MACE-MPA-0 (machine-learned potential) run on rhombohedral PtSrGe2 in R-3m finished: bulk modulus = 68 GPa
MACE-MPA-0 (machine-learned potential) run on rhombohedral SnPbK2Cl6 in R3 finished: bulk modulus = 16 GPa
rigid-ion Morse (force field) run on Zn2SiO4 in I-42m finished: bulk modulus = 112 GPa
N12 run on trigonal CaBa2Te3 in P-3m1 finished: bulk modulus = 32 GPa